DFT results

Formula & Symmetry & Case & Method & Result \\
\hline
ordered Hf0.75Zr0.25O2 & P-4m2, No. 115 & +0.8% biaxial strain in the (100) plane & mBJ & calculated band gap 5.46 eV \\
ReSe3TaTe & P3m1, No. 156 & at 1.5 GPa & PBE+D3(BJ) & volume 20.9 Å³ per atom \\
ordered As2Se1.5S1.5 & - & ultrathin sheet, +1% uniaxial strain along a shortest lattice vector & GGA-PBEsol & calculated band gap 1.67 eV \\
K2NiF4-type F4MnRb2 & - & +1.5% biaxial strain in the (001) plane & GGA-PBEsol & largest spin moment on one atom 4.491 μB; energy relative to the unstrained cell 1.311 meV/atom; mean in-plane stress, positive in tension 1.072 GPa \\